First-principles data

1. orthorhombic O8PbSn3 (Immm, orthorhombic): DFT (PBEsol) average nearest-neighbor distance around Sn (CN = 6) 2.078 Å